Calculated properties

Ta(NH2)Cl4* → TaCl4* + NH2* on the N-terminated ε-TaN(10-11) surface / rev-vdW-DF2 / d_TS(Ta-N), breaking bond: 3.56 Å / ν‡ (magnitude of the imaginary frequency, fixed slab): 108 cm^-1 / Bader charge on the adsorbate in the transition state (net): -0.91 e / zero-point energy contribution to the forward activation barrier: -0.04 eV